Computed values

| Compound | Space group | Case | Theory | Remark | Result |
|---|---|---|---|---|---|
| the gas-phase ligand exchange WBr5 + BCl3 → WBr4Cl + BBrCl2 | - | - | ωB97X-D3(BJ) | - | entropy of reaction at 298 K and 1 bar 11.5 J/(mol K); ΔZPVE from reactants to products -0.1 kJ/mol |
| t-phase HfO2 (space group P42/nmc) with 3.12 cation% Mg and 3.12 cation% Mo | - | stress-free, one quasi-random Hf30MgMoO64 cell | LDA | the same calculation in r2SCAN+rVV10 missed its lab check | total energy relative to the ferroelectric orthorhombic phase (Pca21) 47.8 meV per formula unit |
| bare (111) face of Cu2O | - | surface Cu atom (bonded to O; 1.0 Å below the adsorbate-free surface's top heavy atom; one of 3 alike) beside reacted SiH2(NHtBu)2 (split into C8H21N2Si (on Cu and O) and OH (with O from the slab, with no bond to the surface)), coverage 0.81 per nm² | r2SCAN on r2SCAN+rVV10 geometries | another termination may be more stable; the surface is metastable, as it has a lower form; includes a rearrangement of the slab; other products may be lower | Q_Bader of Cu (ground state) 0.20 e; net Bader charge of the core-ionized copper atom, core-hole charge included 0.70 e; range (max − min) of Cu 2p3/2 shifts over like atoms in the initial-state approximation 0.12 eV |
| 3C-SiC crystal (F-43m) with 3.0×10²¹ selenium atoms per cubic centimeter incorporated on 6.25% of its carbon sites | - | periodic array of neutral dopants, at the undoped r2SCAN lattice, no spin-orbit coupling | r2SCAN | not checked against measurements | v_doped/v_undoped (band velocity at the Fermi surface, supercell folding corrected) 1.02; spectral weight retained by the unfolded band at E_F 76 %; site-projected band weight on Se (Fermi surface) 5.1 %; host band weight on the substitution site before doping (at the Fermi surface) 1.3 % |
| platinum dialuminide (PtAl2) | Fm-3m | Si substitutional on Al (SiAl), rich limits set by the pure elements or spontaneous vacancies, ignoring other compounds | PBEsol on r2SCAN geometries | not checked against measurements | heat of solution of bulk silicon at the Pt-rich limit -1.02 eV; heat of solution of bulk silicon at the Al-rich limit 0.28 eV |
| rutile tin(IV) oxide | P42/mnm | Mn substitutional on Sn (MnSn), neutral, 3 unpaired electrons, 1e20 defects/cm³, averaged over directions | PBEsol (partly with r2SCAN force constants) + T-matrix and Boltzmann transport | the same calculation in r2SCAN missed its lab check; leaves out scattering by the defect's spin or reorientation | κ_lat at 300 K with boundary scattering (L = 20 nm) 9.78 W/mK; κ_lat at 300 K with boundary scattering (L = 100 nm) 17.7 W/mK; κ_lat at 300 K with boundary scattering (L = 1000 nm) 27.0 W/mK |
| the reaction SiH2I2* → SiHI2* + H* on Ni-terminated δ-Ni2Si(100) (axes b < a < c) precovered with 2.9 PF3 per nm² | - | 1.05 nm² cell | optB88-vdW//rev-vdW-DF2 | the same calculation in rev-vdW-DF2 missed its lab check on clean surfaces' barriers; the layer rearranges into a higher form than its reference, and a lower one may exist; a pose with a barely broken bond is lower; an adsorbate has partly split; an adsorbed state may be short-lived; it may split as it lands | activation barrier relative to the adsorbed reactant 0.13 eV |
| Ge-H oxidation of the Ge model cluster GeH2(GeH3)-H by ClO⁻(aq) | - | 3 further explicit waters, etchant at 1 mol/L, one-step oxidation | ωB97M-V/C-PCM//B3LYP-D4 | this method missed its lab check | free energy of the pre-reaction complex with respect to the isolated reactants at 25 °C 42.2 kJ/mol; Gibbs energy of the transition state relative to the separated reactants (Ge-O forms, H-O forms, Ge-H breaks and O-Cl breaks, 25 °C) 141.3 kJ/mol; Gibbs energy ΔG of the post-reactive complex relative to the reactants at infinite separation (25 °C) -314.9 kJ/mol |
| Al segregated at the Σ5 (210)[001] symmetric tilt grain boundary in fcc Ir | - | substituting for Ir 1.2 Å from the boundary plane, one solute atom per 0.83 nm² | r2SCAN | this method missed its lab check | solute binding energy relative to a substitutional site in bulk Ir, negative if bound -0.41 eV |
| a-InZnO (In:Zn = 1:1) | - | O atom (neighbours Zn at 2.02 Å (which has 5 O), In at 2.17 Å (5 O), In at 2.18 Å (5 O), Zn at 2.29 Å (4 O); 2.66 Å from the defect) at an O vacancy (charge 0; the missing O was bonded to 2 In and 2 Zn; nearest metals In at 1.7 Å, In at 2.0 Å, Zn at 2.1 Å, Zn at 2.5 Å and In at 3.6 Å) | r2SCAN | not checked against measurements; a learned potential made the glass; with the core hole its sign may differ | initial-state O 1s core-level shift (CLS) from the mean O binding energy in the defect-free film 0.21 eV; change in the atom's initial-state O 1s binding energy on introducing the defect 0.57 eV |
| titanium (Ti) | P63/mmc | Rh diffusing by the vacancy mechanism, on Ti's site, paired with a vacancy of Ti | r2SCAN | not checked against measurements; a lower path may be missing | migration barrier in all three dimensions 0.75 eV; energy of the highest solute–vacancy exchange transition state above the lowest-energy solute–vacancy pair 0.75 eV |
| hafnium(IV) oxide (HfO2) | Pca21 | Si-C pair (SiHf–CO), charge +2, at a 4-fold site of O, C1 symmetry, local vibrational mode: the 2nd highest of 3 | r2SCAN | the structure may be metastable in r2SCAN | mode kinetic energy fraction on O at 1.64 Å from the defect's Si 0.38; kinetic energy distribution (KED) fraction for the Si atom in the defect 0.35; mode kinetic energy fraction on O at 1.68 Å from the defect's Si 0.10; kinetic energy distribution (KED) fraction for the C atom in the defect 0.08 |
| the third transition state in the aqueous cleavage of the Si-Si bond of SiH2(OH)-SiH3 (a cluster model of silicon) by F⁻ with NH4⁺ | - | 3 further explicit waters, etchant at 1 mol/L, its parts already together, associative path; at this point: H transfer | B3LYP-D4/C-PCM | - | d(Si–Si) for the bond to the leaving group 4.125 Å; magnitude of the imaginary vibrational frequency 519 cm-1 |
| diffusion of the interstitial C along the Σ11 (113)[1-10] symmetric tilt grain boundary in fluorite NiSi2 | - | - | r2SCAN | not checked against measurements; some host atoms leave their sites in the lowest form | migration barrier along [1-10] 1.71 eV; migration barrier along [33-2] 1.89 eV; excess migration barrier over bulk for the easiest direction 1.15 eV; migration barrier in the easiest direction minus the bulk's, plus the segregation energy -1.03 eV |
| bixbyite In2O3 | Ia-3 | Ga on In's site next to N on O's site, in its lowest form at each charge | DD-r2SCAN | the supercell may bias an open shell's anisotropy; not checked against measurements | algebraically smallest eigenvalue of P_ij, the elastic dipole tensor, in the 0 charge state (positive if the crystal expands) -8.4 eV; intermediate eigenvalue of the elastic dipole tensor in charge state 0 (positive for lattice expansion) -7.2 eV; largest eigenvalue of the defect force-dipole tensor at charge 0 (positive when the defect expands the lattice) -3.9 eV |
| a Si vacancy near the interface of HfO2/SiO2 on Si(110) | - | 0.8 Å into the Si from interface 1, the upper (110) face of Si against SiO2, at a site bonded to 1 O + 3 Si, Fermi level at the VBM of Si, against Si | r2SCAN | one site in one model; not checked against measurements | formation energy of the defect with charge q = +2 2.72 eV |
| C adatom on Al/Co-terminated CoAl(110) at an initial N coverage of 4.4 nm⁻² | - | 0.91 nm² cell | rev-vdW-DF2 | the program warned about an electronic state | net Bader charge of the adsorbate -1.07 e; ΔΦ_ads 0.02 eV; maximum harmonic vibrational wavenumber of the adsorbate 646 cm-1 |
| α-quartz SiO2 | P3221 | C on O's site next to interstitial Na, in its lowest form at each charge | HSE06 | not checked against measurements | change in charged-state formation energy at E_F = VBM, q = -1, hydrostatic ΔV/V = -1.5% 76 meV; change in charged-state formation energy at E_F = VBM, q = -1, hydrostatic ΔV/V = +1.5% -69 meV; change in defect formation energy at -2% biaxial strain in the (001) plane for charge state -1, with the Fermi level at the VBM 191 meV; formation energy at -1% strain under [100] uniaxial stress relative to the unstrained crystal, charge state -1, energetically most favourable orientation, Fermi level at the valence band maximum 26 meV; formation energy at +1% strain under [100] uniaxial stress relative to the unstrained crystal, charge state -1, energetically most favourable orientation, Fermi level at the valence band maximum -62 meV |
| *(CH3)2NNH2 → *CH3N(CH2)NH2 + *H on Ru(0001) predosed with chlorine to 5.9 atoms nm⁻² | - | 1.02 nm² cell | harmonic transition-state theory on RPBE//rev-vdW-DF2 | may be too fast, as any rise to the separated fragments isn't counted | base-10 logarithm of the forward reaction rate constant in s⁻¹ at 200 °C 2.9; base-10 logarithm of the forward reaction rate constant in s⁻¹ at 300 °C 4.5; base-10 logarithm of the forward reaction rate constant in s⁻¹ at 400 °C 5.6 |
| MoN | Pnma | Rh migration by the interstitial mechanism, axes b < c < a | r2SCAN | - | Bader atomic charge of rhodium in the transition-state configuration -0.10 e; transition-state rhodium magnetic moment 0 Bohr magnetons; relaxation volume at the saddle point 22.8 Å^3; minimum Rh-N distance at the transition state 1.83 Å; minimum Rh-Mo distance at the transition state 2.21 Å |
| amorphous Si2N2O with 1.7 NH2, 3.4 OH and 3.4 NH per nm² | - | etch step (*NH)2(*O)SiF + HF(g) + H2O(g) → (*NH)(*O)SiF2 + *NH2 + H2O(g) (HF breaking the Si-N back bond, with H2O as the proton's relay), at the Si that starts bonded to F at 1.59, O at 1.64, N at 1.69 and N at 1.71 Å, whose 1.71 Å bond breaks, 1.18 nm² cell | r2SCAN+rVV10 | a proton is already shared or passed in the adsorbed state; one patch of a glass that a learned potential made; one site of one small amorphous model; the surface is metastable, as it has a lower form | vibrational zero-point correction to ΔE‡ with respect to the pre-reaction adsorption complex 0.02 eV; E_coads(with ZPE) − E_coads(without ZPE) for both molecules before reaction 0.16 eV |
| reaction Rh(acac)(cod)* → Rh(acac)* + cod* on Rh(111) precovered with 10.2 H per nm² | - | 1.57 nm² cell, acac: acetylacetonate, cod: 1,5-cyclooctadiene | harmonic transition-state theory on RPBE//rev-vdW-DF2 | only an estimate, as no saddle converged; may be too fast, as any rise to the separated fragments isn't counted; the reactant is unbound in this method, so this means little | base-10 logarithm of the forward reaction rate constant in s⁻¹ at 200 °C 1.2; base-10 logarithm of the forward reaction rate constant in s⁻¹ at 300 °C 3.9; base-10 logarithm of the forward reaction rate constant in s⁻¹ at 400 °C 5.7 |
| sublimation 1/4 K4(OSiMe3)4(s) → KC3H9OSi(g) | - | molecular crystal, space group F-43c, 2 formula units per primitive cell | r2SCAN+rVV10//rev-vdW-DF2 | the same calculation in rev-vdW-DF2 missed its lab check on differences between like compounds | magnitude of the static lattice energy (vibrations neglected) 193.8 kJ/mol; subl. enthalpy (298 K) 188.2 kJ/mol |
| Bi_6 on clean Si(100)-p(2×2) with buckled dimers | - | lowest form found, unreacted with the surface | rev-vdW-DF2 | the same calculation in r2SCAN+rVV10 missed its lab check | energy per atom to break the cluster up completely into isolated adatoms on the surface 0.67 eV; ΔE for detaching one adatom to infinite separation on the surface 1.08 eV; binding energy per atom relative to free atoms (positive = bound) 3.42 eV; E_frag (4 + 2 atoms, fragments adsorbed) -0.09 eV; E_frag (3 + 3 atoms, fragments adsorbed) 0.48 eV |
| gaseous Ru(dmbd) | - | name: (2,3-dimethylbutadiene)ruthenium | binary-encounter-Bethe (BEB) theory on G0W0 levels//ωB97X-D3(BJ) | not checked against measurements | electron-impact ionization rate constant (Maxwellian EEDF, T_e = 2 eV) 2.8e-15 m³/s; electron-impact ionization rate constant (Maxwellian EEDF, T_e = 3 eV) 1.3e-14 m³/s; electron-impact ionization rate constant (Maxwellian EEDF, T_e = 5 eV) 5.8e-14 m³/s; electron-impact ionization rate constant (Maxwellian EEDF, T_e = 10 eV) 2.3e-13 m³/s |
| a-InGaO (In:Ga = 1:2) | - | O atom (bonded to 1 In and 2 Ga; 3.30 Å from the defect) at an O vacancy (charge +2; the missing O was bonded to 1 In and 2 Ga; nearest metals Ga at 2.1 Å, Ga at 2.4 Å, Ga at 2.8 Å, In at 3.2 Å and Ga at 3.4 Å) | r2SCAN | such values missed their lab check; a learned potential made the glass; includes a lasting rearrangement of the glass; the sign means little, as η is near 1 | C_Q(¹⁷O) 4.11 MHz; asymmetry parameter of the nuclear quadrupole interaction 0.92 |
| Fe adatom on free-standing monolayer h-BN | - | - | rev-vdW-DF2 | - | stable charge state at midgap Fermi level 0.00 e |
| dipalladium silicide (Pd2Si) | P-62m | Pt interstitial defect (Pt(i)) | optB86b-vdW on r2SCAN geometries | not checked against measurements; it pushes an atom of Pd off its site | Pt defect formation energy (reference: elemental bulk Pt) 0.33 eV |
| Ni(CO)3 adsorbed on Al-terminated Ni2Al3(10-11) | - | - | RPBE//rev-vdW-DF2 | the same calculation in rev-vdW-DF2 missed its lab check; a bond is so stretched that an adsorbate may be little more than its pieces; some starts fell apart, so it may be short-lived | ΔE_f [Ni(s), CH4(g), H2O(g), H2(g) reference] 5.05 eV |
| SiMe3(NMe2) adsorbed on bare α-Al2O3(1-102) | - | coverage 0.82 per nm², intact | HSE06-D3//r2SCAN+rVV10 | not checked against measurements | adsorbate binding energy E_b (more negative = stronger binding) -1.90 eV |
| the gas-phase dissociation CrCp(NH2) → Cr(NH2) + Cp | - | - | PBE0-D3(BJ)//ωB97X-D3(BJ) | not checked against measurements | ΔE_diss(0 K) 3.41 eV |
| a-InZnO (In:Zn = 2:1) | - | O atom (bonded to 2 In and 2 Zn; 3.09 Å from the defect) at an O vacancy holding two H (charge 0; as two H on metals; the missing O was bonded to 1 In and 2 Zn; nearest metals Zn at 2.0 Å, In at 2.1 Å, Zn at 2.3 Å, In at 3.4 Å and In at 3.4 Å) | r2SCAN | not checked against measurements; a learned potential made the glass; with the core hole its sign may differ | initial-state O 1s core-level shift (CLS) from the mean O binding energy in the defect-free film 0.04 eV; change in the atom's initial-state O 1s binding energy on introducing the defect -0.10 eV |